Calculated properties

Heusler TaNi2Al, +1% biaxial strain in the (001) plane | AM05 (remark: without LO-TO splitting) | ω_max(Γ) 316 cm^-1
tetragonal W2IrCo [#123] | hybrid DFT (HSE06) (remark: without LO-TO splitting) | ω_max(Γ) 266 cm^-1